Task: estimate the GGA-PBEsol result for rhombohedral NbMo₆ [R3̄, #148].
Answer: computed band gap 0.00 eV

Q: What does GGA-PBEsol give for the (112̄0) face of hexagonal HCoOCl [P6₃mc, #186] (4.9-Å-thick slab)?
A: The electron affinity is 5.69 eV.